DFT results

r2SCAN meta-GGA gives triclinic Cd₃InCr₈AsSe₃S₁₂ (space group P1, #1) a volume per atom of 20.2 Å³/atom.
r2SCAN+rVV10 predicts that monoclinic SiN₂O₇ (space group Pc, #7) has a volume per atom of 13.0 Å³/atom.
r2SCAN+rVV10 gives trigonal BTe (space group P3̄, #147) a volume per atom of 21.3 Å³/atom.
r2SCAN meta-GGA gives trigonal Hf₂Cu₇ (space group P3m1, #156) (no spin) a volume per atom of 13.6 Å³/atom.
r2SCAN meta-GGA gives Lu3TlC (space group Pm-3m) a volume per atom of 21.4 Å³/atom.
r2SCAN+U+rVV10 predicts that monoclinic SrPb₃Fe₄O₄(BO₃)₄ (space group Pm, #6) has a volume per atom of 12.1 Å³/atom.
r2SCAN+rVV10 predicts that rhombohedral TiSnWO₇ (space group R3̄m, #166) has a volume per atom of 13.4 Å³/atom.
r2SCAN meta-GGA predicts that cubic LuCu₇O₁₂ (space group Im3̄, #204) has a volume per atom of 9.4 Å³/atom.
r2SCAN meta-GGA predicts that monoclinic Sr₃Ni₈B₈ (space group C2/m, #12) has a volume per atom of 15.7 Å³/atom.
r2SCAN+rVV10 gives ScZrPS6 (space group C2/c) a volume per atom of 24.2 Å³/atom.
r2SCAN meta-GGA gives monoclinic AgRuTaO₅ (space group P2₁/c, #14) a volume per atom of 11.8 Å³/atom.
r2SCAN+rVV10 predicts that orthorhombic La₂Ni₂Se₅ (space group Pnma, #62) (no spin) has a volume per atom of 21.7 Å³/atom.